the gas-phase reaction WBr6 + H2O → WBr5(OH) + HBr / transition-state theory on CCSD(T)//PBE0-D3(BJ) (remark: not checked against measurements; the barrier from the reactants' complex may be much higher) / log10(k′/s⁻¹), with k′ the pseudo-first-order rate constant at 100 Pa co-reactant and 200 °C: -5.9 / log10(k′/s⁻¹), with k′ the pseudo-first-order rate constant at 100 Pa co-reactant and 300 °C: -4.3 / log10(k′/s⁻¹), with k′ the pseudo-first-order rate constant at 100 Pa co-reactant and 400 °C: -3.2